DFT results

cubic FeRhCoGa (F-43m), zinc incorporated on the gallium sublattice, 1 in 8 | r2SCAN meta-GGA (remark: doubtful: the average over energy may be far from the value at the Fermi level itself, and can even change the other way) | density of states within about 0.4 eV of the Fermi level: 0.252 states/eV per atom | spin polarisation near the Fermi level: 33.37 %
monoclinic ordered Sr<sub>0.5</sub>Ca<sub>0.5</sub>Ag<sub>2</sub> (C2) | GGA-PBEsol | density of states within about 0.4 eV of the Fermi level: 0.391 states/eV per atom | energy of mixing from CaAg2 and SrAg2 in the Imma structure: 5.805 meV/atom
orthorhombic CaRhZn<sub>2</sub> (Cmcm) | r2SCAN meta-GGA | density of states within about 0.4 eV of the Fermi level: 0.415 states/eV per atom
tetragonal FeCoHfSi<sub>2</sub>(100) (I-4m2), 3.8 Å film | r2SCAN meta-GGA | density of states within about 0.2 eV of the Fermi level: 0.257 states/eV per atom | spin polarisation near the Fermi level: 13.89 % | largest spin moment on one atom: 2.753 μB
BaCa2P2 (P-3m1) | HSE06 hybrid DFT | theoretical smallest direct gap: 2.261 eV
orthorhombic SrCaInN (Cmcm) | GGA-PBEsol | elastic Debye temperature: 285.7 K
hexagonal TiCoSi (P-62m), iron incorporated on the cobalt sublattice, 1 in 9 | HSE12 | density of states within about 0.4 eV of the Fermi level: 0.292 states/eV per atom
monoclinic Co<sub>3</sub>OsGa (Cm) | GGA-PBEsol | magnetic moment: 0.09 μB/atom
tetragonal V<sub>4</sub>Cr<sub>5</sub> (I4/mmm) | GGA-PBEsol | density of states within about 0.2 eV of the Fermi level: 0.721 states/eV per atom | shear modulus (Hill average): 82.10 GPa | Young's modulus (Hill average): 221.3 GPa | elastic constant C11: 429.2 GPa | elastic constant C12: 154.0 GPa | elastic constant C13: 141.3 GPa
L12 PdCu<sub>3</sub> (Pm-3m), molybdenum incorporated on the palladium sublattice, 12.5% Mo | r2SCAN+SOC | density of states within about 0.4 eV of the Fermi level: 0.472 states/eV per atom
monoclinic CuBi<sub>2</sub>S<sub>4</sub> (C2/m) | r2SCAN meta-GGA | lattice constant a: 12.40 Å | lattice constant b: 3.980 Å | lattice constant c: 14.25 Å | density: 6.361 g/cm³ | mean distance to the nearest neighbour: 2.481 Å | β of the conventional cell: 115.1 °
tetragonal MgSc<sub>2</sub>Al<sub>9</sub> (P4/mmm), hafnium incorporated on the scandium sublattice, 1 in 8 | r2SCAN meta-GGA | lattice constant a: 4.085 Å | lattice constant c: 12.29 Å | mean distance from the doped site to its 12 nearest neighbours: 2.891 Å | change in volume per atom: -0.196 %